Computed values

When the reaction MoCp(CO)2* → MoCp(CO)* + CO* on Mo(111) is calculated with harmonic transition-state theory on optB88-vdW//rev-vdW-DF2 (remark: the same calculation in rev-vdW-DF2 missed its lab check on barriers; an adsorbate's ring lies on the surface, and has nearly left its metal; the saddle has no imaginary mode on a rigid slab), the common logarithm of the rate constant of the back reaction in s⁻¹ per site, at 300 °C and unit coverages is 8.7. We ran harmonic transition-state theory on RPBE//rev-vdW-DF2 on the reaction Ru(cymene)(chd)* → Ru(chd)* + cymene* on Ru(10-15) (chd: 1,3-cyclohexadiene, cymene: p-cymene) (remark: the barrier may be too low, as DFT didn't follow the whole path) and found that its common logarithm of the rate constant of the back reaction in s⁻¹ per site, at 300 °C and unit coverages is -1.3. We ran harmonic transition-state theory on optB88-vdW//rev-vdW-DF2 on I loss from adsorbed SiH₂I₂ to give SiH₂I* and I* on the Ni/Si termination of NiSi(111) after preadsorption of 6.9 Cl atoms nm⁻² (1.16 nm² cell) (remark: the same calculation in rev-vdW-DF2 missed its lab check on clean surfaces' barriers; the barrier may be too low, as DFT didn't follow the whole path) and found that its common logarithm of the rate constant of the back reaction in s⁻¹ per site, at 300 °C and unit coverages is -0.4 and its log10 of the reactive uptake coefficient at 300 °C, excluding site blocking by the layer is -11.7.